Calculated properties

## unsupported (100) nanosheet comprising 6 cationic layers of antipolar Pbca-ZrO2, 1 adsorbed HCl per face per 27 Å² surface unit cell, indices based on a 10.1 × 5.3 × 5.1 Å unit cell
r2SCAN+rVV10 results
remark: not checked against measurements
surface stress along the 5.08 Å cell edge (tensile positive): -1.83 N/m
surface stress f_⊥ (perpendicular to the 5.08 Å cell edge, positive for tension): -0.71 N/m
unsigned shear surface stress along the cell's 5.08 Å side: 1.60 N/m